Computed values

Ti2AlN in P63/mmc, Rh on Al's site by r2SCAN (remark: not checked against measurements) => heat of solution of rhodium (references: bulk Rh and bulk Al) -0.06 eV
hexagonal gallium(III) nitride, Be–Fe complex (Beᵢ–Fe_Ga), charge +1, Cs symmetry, local vibrational mode: the 5th highest of 7, in a phonon gap by r2SCAN => kinetic energy distribution (KED) fraction for the Be atom in the defect 0.47, fraction of the mode's kinetic energy on one N atom 1.79 Å from the defect Be atom 0.23, fraction of the mode's kinetic energy on an N atom 1.64 Å from the defect's Be (larger fraction of 2 such atoms) 0.06, fractional contribution to the mode's kinetic energy from the smaller contributor of 2 nitrogen atoms 1.64 Å from the defect's beryllium 0.05, kinetic energy distribution (KED) fraction for one gallium atom 2.28 Å from the defect's beryllium 0.03, kinetic energy distribution (KED) fraction for one gallium atom 2.27 Å from the defect's beryllium 0.02